DFT results

Sn on Si's site near the interface of SiO2 on Si0.75Ge0.25(001) strained to Si (within a-SiO2, 1.1 Å beyond interface 1, first shell of 4 O) was studied in DFT-HSE06 (remark: one site in one model; shallow levels aren't counted), where its charge state stable throughout the band gap of Si0.75Ge0.25 equals 0.00 e.